We ran MACE-MPA-0 (machine-learned potential) on intermetallic Ta6V6PdPt3 [R3] and found that its bulk modulus K is 230 GPa.
We ran PET-MAD-S 1.6 (machine-learned potential) on Be2Ag4SiGeSe8 [Amm2] and found that its bulk modulus K is 56 GPa.
When Mn2GeSe4 [I-42m] is calculated with PET-OMat-S (machine-learned potential) (remark: doubtful: it relaxed to a cell whose proportions differ from the given one's by over 8%), the bulk modulus K is 30 GPa.
When intermetallic Au7Cu [Fmmm] is calculated with EAM (force field), the bulk modulus K is 165 GPa.
When Ru4Cs2As3P [Amm2] is calculated with SevenNet-l3i5 (machine-learned potential), the bulk modulus K is 45 GPa.
We ran PBEsol on manganese vanadium gallium sulfide (Mn2V3GaS8) [R-3m] (remark: not the ground state) and found that its bulk modulus K is 70 GPa.
We ran PBEsol on intermetallic Cr5Ni3 [Cmmm] and found that its bulk modulus K is 266 GPa.
We ran HSE06 on Eu2Zn2GeSn [P-6m2] (remark: doubtful: it relaxed to a cell whose proportions differ from the given one's by over 8%) and found that its bulk modulus K is 43 GPa.
When intermetallic W3Pt [Pm-3n] is calculated with HSE06, the bulk modulus K is 326 GPa.
When RbTlZn2P2 [P-3m1] is calculated with r2SCAN, the bulk modulus K is 44 GPa.
When lead silicide (Pb3Si13) [R3m] is calculated with PET-OMat-S (machine-learned potential), the bulk modulus K is 64 GPa.
When SrPdIn [Pnma] is calculated with PBEsol, the bulk modulus K is 61 GPa.